We ran G₀W₀@r2SCAN on YAsOSe2 (C2/c) and found that its minimum over k of E_c(k) − E_v(k) in r2SCAN-based G0W0 is 1.53 eV and its ΔE_g (direct minus fundamental, G0W0 from r²SCAN) is 0.00 eV.